Calculated properties

ZnGaInO₄ [P2/m], complex of a missing In atom and a Ga-on-Zn antisite, Ga and Zn ordered in rows, charge -1, spin 1/2, on the In site with 6 O at a mean 2.19 Å, about Cs symmetry, nucleus: In with 6 O at 2.15 to 2.21 Å, 3.83 Å from the atom with the most spin by r²SCAN on HSE06 geometries (remark: the isotropic part lacks core polarization) => ¹¹⁵In isotropic hyperfine constant -1.45 MHz, axial hyperfine parameter b for indium-115 (with A∥ = a + 2b) 0.40 MHz
c-In₂O₃, Ni dopant on an In site, charge -1, spin 1, on the In site with 6 O at a mean 2.18 Å, about S6 symmetry, nucleus: In with 6 O at 2.15 to 2.23 Å, 3.3 Å from the atom with the most spin, mean of 6 alike by DFT-HSE06 (remark: the isotropic part lacks core polarization) => ¹¹⁵In isotropic hyperfine constant -10.9 MHz, axial hyperfine parameter b for indium-115 (with A∥ = a + 2b) -0.30 MHz